crystal	space group	system	lab value	functional	remark	result
MAX-phase Nb₂GaC	-	-0.75% biaxial strain parallel to (0001)	-	mBEEF	-	calculated band gap 0.00 eV
CaCuC2	Amm2	-	-	HSE03	-	density of states within about 0.2 eV of the Fermi level 0.245 states/eV per atom; mean Fermi velocity 5.418 10⁵ m/s
LaInF6	Fm-3m	+2% biaxial strain in the (001) plane, other dimensions held	-	DSH+SOC	-	calculated smallest direct gap 12.54 eV
tetragonal TlF	No. 129	-	-	rVV10	without LO-TO splitting	highest zone-center phonon frequency 202 cm⁻¹
cubic TaNi₂Al	No. 225	+1% biaxial strain parallel to (001)	-	HSE06	-	density of states within about 0.2 eV of the Fermi level 0.365 states/eV per atom; mean Fermi velocity 5.244 10⁵ m/s; energy relative to the unstrained cell 1.268 meV/atom; mean in-plane stress, positive in tension 1.716 GPa
Lu3CuO6	P-1	-	-	rev-vdW-DF2	doubtful: it includes the strain energy of another functional's geometry	formation energy -2.98 eV per atom
hexagonal HfMoSe₂Te₂	No. 187	-	-	HSE12s	-	calculated band gap 0.00 eV
BaAu2SiS3Se	P1	-	-	r2SCAN	-	lowest optical phonon at the zone centre (negative if imaginary) 33.37 cm⁻¹; mean electronic relative permittivity 5.864; long-wavelength refractive index (mean over directions) 2.422
rhombohedral PbZn₃Se₃Te	No. 160	-	-	HSE12	-	calculated band gap 0.79 eV
rhombohedral Ca₂HgZnTe₄	No. 160	-	-	PET-MAD-S 1.6 (machine-learned potential)	without LO-TO splitting	highest zone-center phonon frequency 231 cm⁻¹
Zr2RhNiCu2Al2	P-4m2	-	-	r2SCAN+rVV10	-	formation energy -0.58 eV per atom
rhombohedral MoB₃	No. 166	-	-	r2SCAN	-	lattice constant a 5.206 Å; lattice constant c 9.350 Å; density 5.829 g/cm³; mean distance to the nearest neighbour 1.871 Å; shortest distance from B to its first shell of neighbours 1.719 Å; longest distance from B to its first shell of neighbours 1.743 Å
orthorhombic NiAu₅	No. 65	-	-	HISS	-	density of states within about 0.2 eV of the Fermi level 0.257 states/eV per atom
tetragonal HgZnSi₂P₄	No. 82	-	-	PET-MAD-S 1.6+D3(BJ) (machine-learned potential)	-	bulk modulus 84 GPa
triclinic CuPbAsO₄	No. 2	+1.5% biaxial strain parallel to (001)	-	r2SCAN	-	lattice constant a 4.939 Å; lattice constant b 5.932 Å; lattice constant c 7.894 Å; density 6.236 g/cm³; mean distance to the nearest neighbour 1.811 Å; shortest distance from As to its first shell of neighbours 1.685 Å
monoclinic Nb₁₀CoRh	No. 12	-	-	PET-OMat-S (machine-learned potential)	-	lowest optical phonon at the zone centre (negative if imaginary) 50.91 cm⁻¹
tetragonal Ir₂PtNiAl₂	No. 99	-	-	PBEsol+DMFT	-	largest lasting moment of a d shell in the paramagnet 0.133 μB; largest instantaneous moment of a d shell 0.971 μB; mass enhancement of the quasiparticles 1.144
orthorhombic MnCo₄Tl₂In	No. 47	-	-	r2SCAN	-	net magnetic moment 1.21 μB per atom
cubic CrFeCoSi	No. 216	-	-	MACE-MPA-0 (machine-learned potential)	without LO-TO splitting	highest zone-center phonon frequency 307 cm⁻¹
HfSiO4	Pnc2	on the lattice of SiGeO4	unstrained HfSiO4 (amorphous): band gap = 6.0 eV	r2SCAN+D3(BJ)-ATM	-	calculated band gap 5.45 eV
monoclinic TaNbCSe₂	No. 12	-	-	HSE06+D3(BJ)	-	density of states within about 0.2 eV of the Fermi level 0.145 states/eV per atom
tetragonal Ta₂MoAlN₂	No. 129	-	-	r2SCAN	-	volume 12.2 Å³ per atom
Pd2GeSi	P4mm	-	-	LDA	-	density of states within about 0.2 eV of the Fermi level 0.257 states/eV per atom
Ru2Al3	I4/mmm	+2% uniaxial strain along [100]	-	r2SCAN	without LO-TO splitting	highest zone-center phonon frequency 419 cm⁻¹
trigonal AlGa₃P₄	No. 156	-	-	GFN1-xTB (tight binding)	without LO-TO splitting	highest zone-center phonon frequency 383 cm⁻¹
orthorhombic Si₄GeSn₃	No. 25	+1.6% biaxial strain parallel to (010)	-	GFN1-xTB (tight binding)	-	energy relative to the unstrained cell 5.365 meV/atom; mean in-plane stress, positive in tension 1.983 GPa
Be3ZnSe4	P-43m	-	-	PBEsol	-	static dielectric constant 8.5
orthorhombic TiGeSi₂O₈	No. 71	+1.6% biaxial strain parallel to (001)	-	r2SCAN	-	lattice constant a 5.672 Å; lattice constant b 6.217 Å; lattice constant c 6.173 Å; density 4.648 g/cm³; mean distance to the nearest neighbour 1.833 Å; shortest distance from Ge to its first shell of neighbours 1.891 Å
monoclinic La₂Fe₂AlSiC	No. 8	-	-	PET-OMat-S (machine-learned potential)	-	transverse speed of sound in a polycrystal 2.693 km/s; elastic Debye temperature 338.2 K
tetragonal Ag₄TiTe₄	No. 121	-3% biaxial strain parallel to (110)	-	r2SCAN	without LO-TO splitting	highest zone-center phonon frequency 263 cm⁻¹
tetragonal Ta₃Pd₂	No. 139	-	-	PBEsol	-	elastic constant C33 293.4 GPa; elastic constant C44 107.6 GPa; Poisson's ratio (Hill average) 0.351
Ti2WPt	Fm-3m	on the lattice of Ti2WCu	-	r2SCAN	-	electron-phonon coupling constant λ 0.107; electrons' mean free path at 300 K 22.97 nm